Within MACE-MPA-0 (machine-learned potential), Pd2AuCuSn4 [P-3m1] is found to have an incompressibility of 81 GPa.
Rb₂RuF₆ [No. 164] was studied in CHGNet 0.3.0 (machine-learned potential), where its incompressibility equals 24 GPa.
CaRuFeGe₂ [No. 119] was studied in PET-OMat-S (machine-learned potential), where its incompressibility equals 94 GPa.
Sc₅Ag₄Sn [No. 123] (on the lattice of Sc5Ag4Al) was studied in DFT-PBEsol, where its incompressibility equals 100 GPa.